{"compound": "SrHgPb", "space_group": "P63mc", "method": "r2SCAN", "energy of formation [eV per atom]": -0.59}